Simulation summary

Al4Sb3As (space group P-43m), Sr dopant on an Al site, alloy with ordered site occupancies
functional: hybrid DFT (HSE06)
r_min(Sr–As), charge state q = 0: 2.87 angstrom
strontium displacement from the lattice site in the 0 charge state: 0.82 angstrom
r_min(Sr–As), charge state q = -1: 2.91 angstrom
strontium displacement from the lattice site in the -1 charge state: 0.67 angstrom

a-GaZnO (Ga:Zn = 5:1), Ga atom (bonded to 5 O at 1.89 to 2.10 Å), non-defective cell, melt-quench realization 7
functional: HSE06 on r2SCAN geometries
remark: such values missed their lab check; a learned potential made the glass
⁷¹Ga C_Q: -21.2 MHz

a-InZnO (In:Zn = 1:2), O atom (bonded to 4 In; 2.53 Å from the defect) at an O vacancy holding two H (charge 0; as two H on metals; the missing O was bonded to 1 In and 3 Zn; nearest metals Zn at 1.8 Å, In at 1.8 Å, Zn at 2.2 Å, Zn at 2.7 Å and In at 3.2 Å)
functional: DFT (r2SCAN)
remark: not checked against measurements; a learned potential made the glass; with the core hole its sign may differ
initial-state O 1s core-level binding energy shift relative to the O average in the defect-free film: -0.13 eV
O 1s binding energy shift in the initial-state approximation, relative to the same atom without the defect: -0.35 eV

Si(100)(2×1) with two H atoms per dimer (one on each Si), etch step (*Si)2(*SiH)Si• + COF2(g) → (*Si)2(*SiH)SiF + COF(g) (the dangling bond taking F from COF2), 1.18 nm² supercell
functional: r2SCAN+rVV10
change in zero-point energy from the adsorbed reactant to the transition state: -0.08 eV
change in zero-point energy from the separated reactants to the transition state: -0.06 eV
ZPE(adsorbed reactant state) − ZPE(separated reactants): 0.01 eV
zero-point energy correction to the reaction energy from separated reactants to separated products: -0.08 eV

adsorbed HI on Ru(0001) bearing 1.3 preadsorbed 2,3-dimethylbutadiene (dmbd) molecules per nm², 1.59 nm² cell, dmbd: 2,3-dimethylbutadiene
functional: r2SCAN+rVV10//rev-vdW-DF2
remark: the same calculation in rev-vdW-DF2 missed its lab check on clean surfaces; an adsorbed state may be short-lived; the clean surface's cell may differ in width
change in adsorption energy relative to the clean surface (positive = weaker binding): 0.05 eV

the reaction NiCp2(g) + H2(g) → Ni(s) + 2 CpH(g)
functional: r2SCAN+rVV10//rev-vdW-DF2
remark: this method missed its lab check, putting depositions too far uphill
electronic energy of reaction: -0.54 eV
reaction Gibbs energy at 200 °C with all gaseous species at partial pressures of 1 bar: -0.52 eV
reaction Gibbs energy at 300 °C with all gaseous species at partial pressures of 1 bar: -0.55 eV
reaction Gibbs energy at 400 °C with all gaseous species at partial pressures of 1 bar: -0.56 eV

(001)-oriented polar orthorhombic Hf0.5Zr0.5O2 (space group Pca2_1) between short-circuited titanium-terminated TiN(111) electrodes, 8 cation planes thick, ordered alloy, rock-salt TiN strained to fit the film, single domain, polarization counted from cubic fluorite, with Ga in place of all the outermost cations and 1/2 O removed for each outermost cation at its top interface, at the top electrode
functional: PBEsol with a finer k-mesh on r2SCAN+rVV10 geometries
remark: the same calculation in r2SCAN+rVV10 missed its lab check; an interface reacted; includes any change in the interface's bonding
electron barrier with polarization pointing away from the electrode minus that with it pointing toward the electrode: 0.55 eV

ferroelectric orthorhombic HfO2, defect pair of a Ti dopant on a Hf site and a F dopant on an O site, charge -1, spin 1, on the O site with 3 Hf at a mean 2.10 Å, about C1 symmetry, nucleus: O with 3 Hf at 2.10 to 2.16 Å and 1 Ti at 2.19 Å, 2.19 Å from the atom with the most spin
functional: r2SCAN on HSE06 geometries
remark: the electron may be partly the host's own; the sign means little, as η is near 1
nuclear quadrupole coupling constant of ¹⁷O: -1.07 MHz

a 3-atom Mo cluster on bare monoclinic WO3(001), lowest form found, unreacted with the surface
functional: r2SCAN+rVV10
remark: this method missed its lab check; may include a change of the surface itself; an atom lies within the surface; rests on an intact structure that is metastable against reacting with the surface
energy per atom relative to the bulk metal: 1.73 eV
E_bind per atom, free-atom reference (positive = stable): 4.25 eV

InGaZnO4 (space group P2/m), defect pair of F at an interstitial site and a Hf dopant on an In site, cation-ordered model, 6-fold O-coordinated In site, mean neighbour distance 2.19 Å, spin moment 1 μB at charge +1 and 0 μB at charge 0, higher-energy local minimum at charge 0
functional: DFT (r2SCAN)
remark: such values missed their lab check
effective phonon energy ħΩ in charge state +1, along the +1/0 configuration coordinate: 26 meV
Franck–Condon relaxation energy in charge state 0 after a vertical transition from charge state +1: 1.51 eV
Huang–Rhys factor S for relaxation in charge state 0 from the geometry of charge state +1: 48
effective phonon energy ħΩ in charge state 0, along the +1/0 configuration coordinate: 28 meV

Si2Cl6 adsorbed on Ge(100)-(2×1), with one OH and one H on each dimer, and every OH on the same side of the row, coverage 0.78 per nm², intact
functional: rev-vdW-DF2//r2SCAN+rVV10
remark: not checked against measurements; partly dissociated, with a bond stretched by over 18%
binding energy to the surface (negative if bound): -0.77 eV

amorphous In-Ga-Zn-O (In:Ga:Zn = 1:1:2), In atom (with a share of the trapped electrons; neighbours O at 2.15, 2.25, 2.26, 2.26 and 2.47 Å; nearest metal Zn at 2.60 Å; 4.14 Å from the defect) at interstitial H (charge -1; as a hydroxyl; nearest metals Zn at 2.5 Å, Zn at 2.5 Å, Zn at 2.7 Å, Ga at 2.8 Å and In at 3.1 Å)
functional: HSE06 ΔSCF on r2SCAN geometries
remark: not checked against measurements; a learned potential made the glass; it may ionize in a larger cell; metals trap two of the electrons, and in HSE06 such forms are almost never as stable as charge +1; includes a lasting rearrangement of the glass; without the cell's charged background, about 0.2 eV higher per unit of positive charge
In 3d binding energy relative to the average for indium in the defect-free film: -1.09 eV

a free-standing (112) film of 8 cation layers cut from tetragonal (P42/nmc) ZrO2, indexed on a 3.6 × 3.6 × 5.2 Å cell, with 3 HCl taken up on each face per 37 Å² cell
functional: r2SCAN on r2SCAN+rVV10 geometries
remark: not checked against measurements; the bare film is only metastable; it may have no barrier to the lower form; only metastable
adsorption energy per HCl relative to the bare film (negative if favorable): -1.576 eV

RuCl4 + SiHCl3 → Ru(SiCl3)Cl3 + HCl (silylation, gas phase)
functional: PBE0-D3(BJ)//ωB97X-D3(BJ)
remark: not checked against measurements; a ground state's spin is unsure
reaction enthalpy ΔH_r (298 K): -52.5 kJ mol⁻¹

the gas-phase insertion SiF4 + SiF2 → SiF3SiF3
functional: ωB97X-D3(BJ)
entropy of reaction at 298 K and 1 bar: -156.3 J/(mol K)
zero-point energy correction to the reaction enthalpy: 6.7 kJ mol⁻¹

cubic SrTiO3 (space group Pm-3m), Sc on Sr's site
functional: DD-RSH-CAM
r_min(Sc–O), charge state q = +1: 2.02 angstrom
scandium displacement from the lattice site in the +1 charge state: 0.80 angstrom
r_min(Sc–O), charge state q = 0: 2.04 angstrom
scandium displacement from the lattice site in the 0 charge state: 0.81 angstrom

zinc-blende GaAs (space group F-43m), defect pair of a Ga vacancy and a Sn dopant on a Ga site, charge 0, spin 1, about Cs symmetry, nucleus: As with 3 Ga at 2.44 to 2.46 Å, 3.71 Å from the atom with the most spin, mean of 2 alike
functional: r2SCAN on HSE06 geometries
remark: probably depends on the cell's size; the isotropic part lacks core polarization; in a test radical the isotropic part was over 25% off the all-electron value
A_iso(⁷⁵As): 177 MHz
axial hyperfine interaction parameter b for ⁷⁵As (where A∥ = a + 2b): 46.7 MHz

α-cristobalite SiO2(101) with 4.9 single silanols per nm², band of the O-H stretch of weakly hydrogen-bonded OH bonded to Si (one mode per cell) at the reacting site before the step O-SiMe3* + ZnEt2 → O-ZnEt* + SiMe3Et (earlier: SiMe3(NMe2) binds at O-H and loses NMe2 as HNMe2), 1.6 nm² cell
functional: r2SCAN+rVV10
remark: such values missed their lab check in r2SCAN+rVV10
harmonic wavenumber: 3760 cm⁻¹
harmonic wavenumber after deuteration (H → D): 2739 cm⁻¹

substitutional indium (In_Hf) near the interface in an amorphous HfO2-on-In3GaZn2O8 stack, both layers amorphous, 0.0 Å from interface 1 in a-In3GaZn2O8, coordinated by 6 O
functional: DFT (r2SCAN)
remark: one site in one model; shallow levels aren't counted
thermodynamically stable charge state with E_F at the valence band maximum of amorphous In3GaZn2O8: 1 e
q at E_F = E_CBM of amorphous In3GaZn2O8: -1 e

reaction of the OH⁻ anion with Si(GeH3)(SiH3)(OH)–GeH3 (model compound for SiGe) that cleaves the Si–Ge linkage in water, 3 additional explicit H₂O, etchant at 1 mol L⁻¹, associative reaction path
functional: PBE0-D3(BJ)/SMD//B3LYP-D4
remark: this method missed its lab check; the change with temperature is unreliable; ωB97M-V's barriers for Ge and SiGe are far above those from measured etch rates
log10 of the per-bond transition state theory rate in s⁻¹ at 80 °C in 1 M etchant: 2.9

initially bare NbN(100), after adsorbing 20.6 H per nm², reaction H(g) → H(surface), 0.78 nm² cell
functional: rev-vdW-DF2//r2SCAN+rVV10
remark: not checked against measurements; a rebuilt layer, which a real surface needn't reach
mean energy of reaction for building up this coverage from zero: -2.54 eV

amorphous In-Ga-Zn-O (In:Ga:Zn = 2:1:2), Zn atom (bonded to 3 O; to 4 O without the defect; 1.77 Å from the defect) at an O vacancy with one H 3.5 Å away (charge -1; as H on metal; the missing O was bonded to 2 In and 1 Zn; the metals nearest to the vacant site are In at 1.6 Å, Zn at 1.7 Å, Zn at 1.8 Å, In at 3.6 Å and Zn at 4.0 Å)
functional: DFT (r2SCAN)
remark: such values missed their lab check; a learned potential made the glass; metals trap two of the electrons, and in HSE06 such forms are almost never as stable as charge +1
⁶⁷Zn quadrupole coupling constant (C_Q): 10.7 MHz
η_Q: 0.59

an O vacancy with added H near the interface of amorphous ZrO2 on amorphous Al2O3, 0.1 Å into the amorphous Al2O3 from interface 1
functional: HISS
remark: one site in one model; a metastable level in HSE06; the glass itself may hold the carrier; the passivant doesn't stay bonded at the defect; a nearby site is lower; a lower state of another sort isn't counted; includes a wider rearrangement of the stack; the same calculation in HSE06 missed its lab check
(+3/+2) charge transition level above the a-ZrO2 VBM: 5.50 eV

single Cu adatom on Co(1 ML, pseudomorphic)/Rh(111)
functional: transition-state theory on PBEsol
remark: not checked against measurements; the added element's arrangement is assumed; the prefactor is assumed, and may be tenfold off
surface exchange rate per path for the adatom at 25 °C: 800 s⁻¹
surface exchange rate per path for the adatom at 100 °C: 65000 s⁻¹
surface exchange rate per path for the adatom at 250 °C: 9.7e+06 s⁻¹
surface exchange rate per path for the adatom at 400 °C: 1.6e+08 s⁻¹

ZnS (space group F-43m), O on S's site at the S core of the 30° Shockley partial, Burgers vector 1/6⟨112⟩, line along ⟨110⟩, glide plane (111), core structure: glide set, unreconstructed, one defect per 15.2 Å of line
functional: DFT (r2SCAN)
shortest interatomic distance to O at the core in charge state 0: 1.89 angstrom
Loewdin partial charge of the oxygen atom at the dislocation core, for overall defect charge 0: -1.27 e
separation between the most favourable binding site and the centre of the dislocation core in charge state 0: 0.5 angstrom
excess Voronoi volume, in the undecorated dislocation core, of the lowest-energy site for defect charge 0: 10.1 %

SiCl4* → SiCl3* + Cl* on CoSi2(111), Si-terminated, 6.3 CH2CHCH2 nm⁻² precoverage, 1.12 nm² surface supercell
functional: RPBE//rev-vdW-DF2
remark: the barrier may be too high, as the path starts above the reactants' lowest state; the surface itself rearranges; the layer rearranges into a higher form than its reference, and a lower one may exist; the search may have missed a lower arrangement of the layer; the barrier may be too low, as DFT didn't follow the whole path
transition-state energy relative to the gas-phase reactant: 3.41 eV

bare Mo(110) surface, band of the N-H stretch of NH bonded to two Mo and N (one mode per cell) at the reacting site after the step N2H4 → NHNH2* + H* (N2H4 dissociates at a bond to H), 1.1 nm² supercell
functional: rev-vdW-DF2
remark: such values missed their lab check in r2SCAN+rVV10; the product may have lower forms
harmonic wavenumber: 3293 cm⁻¹

wurtzite GaN (space group P63mc), Al on Ga's site next to Si on Ga's site, charge +1, Cs symmetry, local vibrational mode: the highest of 9 found about its light atoms, mainly a stretch of N-Si
functional: DFT (r2SCAN)
remark: further local modes may be missing; may lie within the host's longitudinal optical band
harmonic vibrational frequency shift on substituting ³⁰Si for the defect's ²⁸Si: -3.7 cm⁻¹
harmonic ¹⁴N → ¹⁵N isotope shift for an N atom 1.78 Å from the defect Si atom: -14.5 cm⁻¹

amorphous In-Ga-Zn-O (In:Ga:Zn = 3:2:1), In atom (bonded to 6 O; 3.87 Å from the defect) at interstitial H (charge -1; as a hydroxyl; nearest metals Ga at 2.4 Å, In at 2.8 Å, In at 3.0 Å, In at 3.2 Å and Ga at 3.2 Å)
functional: LAK on r2SCAN geometries
remark: such values missed their lab check, which had only other elements; a learned potential made the glass; it may ionize in a larger cell; metals trap two of the electrons, and in HSE06 such forms are almost never as stable as charge +1; includes a lasting rearrangement of the glass
QCC C_Q for In-115: 186 MHz

a-La2Si2O7, reaction Si-O + H2 → Si-H + H-O of one molecule with one Si-O bond, at one 1.63 Å bond picked for a low transition state, with the attacked Si bonded to 4 O, and the leaving O to 1 Si and 2 La at angles of 99° and 124° to the bond, with the molecule beside it, before it reacts
functional: r2SCAN+rVV10
remark: a learned potential made the glass; other bonds change too
r(Si_attacked–O_leaving): 1.61 angstrom
d(Si–H) between the attacked atom and the attacking atom from the molecule: 4.52 angstrom
H(attacking)–H(transferred) distance: 0.76 angstrom
O(leaving)–H(transferred) distance: 3.00 angstrom

non-polar orthorhombic Hf0.5Zr0.5O2 (space group Pbcn) co-doped with 6.25 cat.% Ba and 6.25 cat.% W, σ = 0, single SQS configuration, Hf14Zr14Ba2W2O64
functional: r2SCAN+rVV10
remark: not checked against measurements
total energy relative to the ferroelectric orthorhombic phase (Pca21): 20.2 meV per formula unit

wurtzite BeO (space group P63mc), Pd at an interstitial site
functional: DFT (r2SCAN)
remark: the spin is unsure; a lower state may be missing
no. of unpaired electrons for defect charge -4: 0.0
Pd local moment for q = +3 (PAW sphere): 0.56 μB
Pd local moment for q = +1 (PAW sphere): 0.69 μB